First-principles data

## Ag$_9$Li [Pmmm]
DFT-HSE06 results
formation energy: -0.04 eV per atom